Simulation summary

At the r²SCAN level, a (1 0 0)-oriented surface of rock-salt CoO shows an ionization energy of 3.87 eV.
According to r2SCAN+U, the (0001) surface of Al3CrO6 (space group P-31c) has an ionization energy of 5.88 eV.
At the r²SCAN level, a (1 0 0)-oriented surface of monoclinic Al2O3 (space group C2/m, #12) shows an ionization energy of 7.12 eV.
At the r²SCAN level, a (1 1 2)-oriented surface of tetragonal CsN3 (space group I4/mcm, #140) shows an ionization energy of 4.63 eV.
According to r2SCAN+rVV10, a (1 0 1)-oriented surface of orthorhombic TiBaCs2Se5 (space group P212121, #19) has an ionization energy of 2.87 eV.
At the r2SCAN+rVV10 level, a (2 0 -1)-oriented surface of monoclinic SbB3O6 (space group C2, #5) shows an ionization energy of 7.82 eV.
According to r²SCAN, a (01-12)-oriented surface of rhombohedral Sr3As2 (space group R-3c, #167) has an ionization energy of 3.61 eV.
At the r²SCAN level, a (1 1 0)-oriented surface of cubic RaSiF6 (space group F-43m, #216) shows an ionization energy of 9.14 eV.
At the r2SCAN+U level, a (0 1 1)-oriented surface of orthorhombic Rh2AlFeO6 (space group Pmma, #51) shows an ionization energy of 6.03 eV.
At the r2SCAN+rVV10 level, a (1 0 0)-oriented surface of tetragonal MgCs2Te2 (space group P42/mcm, #132) shows an ionization energy of 3.59 eV.
According to r2SCAN+U, a (1 2 0)-oriented surface of orthorhombic NiLiOF (space group Pmc21, #26) has an ionization energy of 4.58 eV.
According to r²SCAN, a (1 0 0)-oriented surface of rock-salt RbF (space group Fm-3m, #225) has an ionization energy of 6.04 eV.
According to r2SCAN+rVV10, the (01-11) surface of BaMg2Sb2 (space group P-3m1) has an ionization energy of 3.92 eV.
At the r²SCAN level, a (11-20)-oriented surface of rhombohedral Al3SiBC4 (space group R3m, #160) shows an ionization energy of 4.72 eV.
According to r²SCAN, a (1 0 0)-oriented surface of orthorhombic La2O3 (space group Pnma, #62) has an ionization energy of 5.36 eV.
At the r2SCAN+rVV10 level, a (0001)-oriented surface of rhombohedral MnS2 (space group R-3m, #166) shows an ionization energy of 5.94 eV.
At the r²SCAN level, a (0 1 0)-oriented surface of triclinic Na2Se2O7 (space group P-1, #2) shows an ionization energy of 7.98 eV.
According to r²SCAN, a (1 0 -1)-oriented surface of monoclinic AlCoNa2O4 (space group P2/c, #13) (NM calculation) has an ionization energy of 4.03 eV.
According to r²SCAN, a (1 0 1)-oriented surface of tetragonal AgCsI2 (space group I4/mcm, #140) has an ionization energy of 5.26 eV.
According to r²SCAN, the (111) surface of Mg2SiO4 (space group Pbam) has an ionization energy of 6.11 eV.
According to r²SCAN, a (3 1 0)-oriented surface of orthorhombic Ti4GaSbO12 (space group Fdd2, #43) has an ionization energy of 7.92 eV.
At the r2SCAN+rVV10 level, a (0001)-oriented surface of rhombohedral BiSiTe3 (space group R-3, #148) shows an ionization energy of 5.29 eV.
At the r2SCAN+rVV10 level, a (1 0 1)-oriented surface of orthorhombic MgScPS (space group Pnma, #62) shows an ionization energy of 3.98 eV.
At the r²SCAN level, a (11-20)-oriented surface of hexagonal RbAgNO3F (space group P-6m2, #187) shows an ionization energy of 5.17 eV.